Computed values

## Ga vacancy near the interface between Al<sub>2</sub>O<sub>3</sub> and As-terminated In<sub>0.5</sub>Ga<sub>0.5</sub>As(001), In<sub>0.5</sub>Ga<sub>0.5</sub>As side of interface 2, 8.4 Å in, lower (001) face of In<sub>0.5</sub>Ga<sub>0.5</sub>As with As termination against Al<sub>2</sub>O<sub>3</sub>, 4 As first neighbours
HISS results
remark: one site in one model; the defect moves or rebonds away from this site; not converged with the cell's size; the same calculation in HSE06 missed its lab check
E(+1/-3) − E<sub>V</sub>, with E<sub>V</sub> of In<sub>0.5</sub>Ga<sub>0.5</sub>As: 0.76 eV